First-principles data

- a free-standing (101) film of 8 cation layers cut from polar orthorhombic (Pca21) Hf0.5Zr0.5O2, polar axis c, Hf and Zr in alternate planes, with 1 H2O taken up on each face and 1 × (H⁺ taken off on the positive face and H⁺ added on the negative face) per 37 Å² cell: HSE06 on r2SCAN+rVV10 geometries (remark: not checked against measurements; sensitive to the arrangement of H; the k-mesh can miss a band edge) bulk-referenced electron affinity (positive polarization face) 1.37 eV, χ (bulk CBM, P⁻ surface) 1.63 eV
- a free-standing (001) film of 8 cation layers cut from polar orthorhombic (Pca21) HfO2, polar axis c, with 2 H2O taken up on each face per 26 Å² cell, faces named by its polarization as cut: r2SCAN+rVV10 (remark: not checked against measurements; the lowest empty level may be a vacuum state; the film left that phase as it relaxed, and what it became depends on the search; sensitive to the arrangement of H; the k-mesh can miss a band edge) electron affinity of the positive polar surface 0.60 eV, E_vac − E_CBM at the negative polar face 1.05 eV, theoretical band gap Eg (counting any surface states) 4.30 eV